Computed values

When SrLaFeRuO6 (space group Pc) is calculated with r2SCAN+U and HSE06 (remark: signs depend on the cell's orientation), the piezo coefficient d31 is 0.5 pC/N, the piezo coefficient d32 is -0.3 pC/N, the piezo coefficient d33 is -0.3 pC/N and the piezo coefficient d35 is -1.9 pC/N.
When alpha-NaFeO2 (space group R-3m, no. 166) (at 600 K) is calculated with r2SCAN+U, the cubic anharmonicity of the forces at classical thermal amplitudes as a percentage of the harmonic term is 24, the four-phonon share of heat-carrying phonon scattering in per cent is 13 and the tunnelling contribution as a percentage of thermal conductivity is 7.
When half-Heusler TiPtSn (space group F-43m) (at 600 K) is calculated with DFT-r2SCAN, the cubic anharmonicity of the forces at classical thermal amplitudes as a percentage of the harmonic term is 21, the four-phonon share of heat-carrying phonon scattering in per cent is 9 and the tunnelling contribution as a percentage of thermal conductivity is 1.
We ran HSE06 with spin–orbit coupling on hole transport in SrSiN2 (space group P21/c, no. 14) and found that its Seebeck coefficient at 600 K and a carrier concentration of 1e+18 cm⁻³ is 679 μV/K, its Seebeck coefficient at 600 K and a carrier concentration of 1e+19 cm⁻³ is 482 μV/K, its Seebeck coefficient at 600 K and a carrier concentration of 1e+20 cm⁻³ is 290 μV/K and its Seebeck coefficient at 600 K and a carrier concentration of 1e+21 cm⁻³ is 131 μV/K.
When RbLiHfS3 (space group Cmcm, no. 63) (at 600 K) is calculated with DFT-r2SCAN, the lattice thermal conductivity κL in the a direction is 1.8 W/(m K), the κ_lat (b axis) is 0.51 W/(m K) and the κL along c is 1.6 W/(m K).
We ran r2SCAN+rVV10 and r2SCAN on MgGaAlSe4 (space group I-4) and found that its Froehlich coupling parameter of the electron polaron is 0.582, its binding energy of the electron polaron is 21 meV, its polaron mass for electrons is 0.27 m0 and its average LO phonon energy is 36 meV.
We ran r2SCAN+rVV10 and r2SCAN on zinc blende CdSe and found that its main Raman peak position is 168 cm⁻¹, its percentage of the total Raman spectral area in the strongest line is 100, its absolute Raman efficiency of the dominant peak is 130 ×10⁻⁹ per cm per sr, its combined scattering efficiency of all Raman-active modes is 130 ×10⁻⁹ per cm per sr and its average electronic dielectric constant is 6.53. When CdSe (P63mc) is measured, the electronic permittivity is 6.
When hole transport in K2NaInP2 (space group Ibam, no. 72) is calculated with HSE06 with spin–orbit coupling, the Seebeck coefficient at 300 K and a carrier concentration of 1e+18 cm⁻³ is 592 μV/K, the Seebeck coefficient at 300 K and a carrier concentration of 1e+19 cm⁻³ is 395 μV/K, the Seebeck coefficient at 300 K and a carrier concentration of 1e+20 cm⁻³ is 205 μV/K and the Seebeck coefficient at 300 K and a carrier concentration of 1e+21 cm⁻³ is 78 μV/K.